DFT results

At the SevenNet-l3i5 (machine-learned potential) level, CdZn2In2O6 (R3m) (-0.8% biaxial strain in the (11-20) plane) shows a total energy per atom referenced to zero strain of 0.875 meV/atom and a ⟨σ∥⟩ (tension positive) of -1.244 GPa.
According to MACE-MPA-0 (machine-learned potential), Li₂CoCl₄ (Cmmm, orthorhombic) ((001) plane strained biaxially by -4.5%, remaining dimensions unchanged) has a total energy per atom referenced to zero strain of 17.75 meV/atom and a ⟨σ∥⟩ (tension positive) of -3.441 GPa.
At the GGA-PBE level, tellurium (Te) (Pm3̄m, cubic) ((001) plane strained biaxially by +2%) (remark: doubtful) shows a total energy per atom referenced to zero strain of 8.209 meV/atom.
At the MACE-MPA-0 (machine-learned potential) level, ordered In₀.₅Al₀.₅Sb (P4̄m2, tetragonal) ((110) plane strained biaxially by -1%) shows a total energy per atom referenced to zero strain of 1.149 meV/atom and a ⟨σ∥⟩ (tension positive) of -0.564 GPa.
According to PET-MAD-S 1.6 (machine-learned potential), MgScS₂I (I4̄m2, tetragonal) ((001) plane strained biaxially by +1.5%) has a total energy per atom referenced to zero strain of 1.720 meV/atom and a ⟨σ∥⟩ (tension positive) of 0.634 GPa.
At the GFN1-xTB (tight binding) level, Ga4AsP3 (P-43m) (+2.4% uniaxial strain along [110], other dimensions held) shows a total energy per atom referenced to zero strain of 4.698 meV/atom and an axial stress under uniaxial loading (tensile positive) of 2.684 GPa.
At the GGA-PBEsol level, CuZrWO₆ (P4₂nm, tetragonal) ((110) plane strained biaxially by +2%) (remark: doubtful) shows a total energy per atom referenced to zero strain of 8.707 meV/atom.
At the SevenNet-0 (machine-learned potential) level, AgCu₂Sn (Amm2, orthorhombic) ((100) plane strained biaxially by +2%, remaining dimensions unchanged) shows a total energy per atom referenced to zero strain of 6.784 meV/atom and a ⟨σ∥⟩ (tension positive) of 3.116 GPa.
At the PET-OMat-S (machine-learned potential) level, delafossite PdCoO2 (R-3m) (-1.5% uniaxial strain along [11-20], other dimensions held) shows a total energy per atom referenced to zero strain of 2.090 meV/atom and an axial stress under uniaxial loading (tensile positive) of -4.241 GPa.
At the MACE-MPA-0 (machine-learned potential) level, zirconium silicon sulfide (ZrSiS) (P4/nmm, tetragonal) ((001) plane strained biaxially by +0.5%) shows a total energy per atom referenced to zero strain of 0.968 meV/atom and a ⟨σ∥⟩ (tension positive) of 1.831 GPa.
At the PET-MAD-S 1.6 (machine-learned potential) level, a 2D form of B₂PN (uniaxially strained by +1.6% along a shortest lattice vector, transverse dimensions unchanged) shows a total energy per atom referenced to zero strain of 4.464 meV/atom and a uniaxial stress (tension positive) of 2.594 N/m.
According to PET-MAD-S 1.6 (machine-learned potential), KSbSe₂ (P2/c, monoclinic) ((100) plane strained biaxially by -4.5%) has a total energy per atom referenced to zero strain of 11.73 meV/atom and a ⟨σ∥⟩ (tension positive) of -1.371 GPa.
At the GGA-PBEsol level, Mg₃ZnSn₂O₈ (R3̄m, rhombohedral) (-0.8% strain applied along the [0001] axis) shows a total energy per atom referenced to zero strain of 0.581 meV/atom and an axial stress under uniaxial loading (tensile positive) of -1.802 GPa.
At the PET-OMat-S (machine-learned potential) level, In₆PAs₄Sb (P3m1, trigonal) (+2.4% strain applied along the [0001] axis) shows a total energy per atom referenced to zero strain of 4.088 meV/atom and an axial stress under uniaxial loading (tensile positive) of 1.825 GPa.
According to PET-OMat-S (machine-learned potential), ScNbSi₂ (Pmc2₁, orthorhombic) ((001) plane strained biaxially by -1.5%) has a total energy per atom referenced to zero strain of 6.374 meV/atom and a ⟨σ∥⟩ (tension positive) of -4.177 GPa.
According to DFT-LDA, RuGe (Pm3̄m, cubic) (+2.4% strain applied along the [001] axis) has a total energy per atom referenced to zero strain of 8.611 meV/atom and an axial stress under uniaxial loading (tensile positive) of 8.709 GPa.